First-principles data

formula  space group  theory  result
tetragonal Ge3 Hf2 O9 Zr1  P4/mmm  PBE0@PBE  calculated band-gap energy 3.47 eV
GaAlSb2  Ima2  DFT (LDA)  mass density 4.989 g/cm³; mean nearest-neighbour distance 2.633 Å; unit cell dimension a 8.620 Å; lattice parameter b 8.621 Å; lattice parameter c 12.19 Å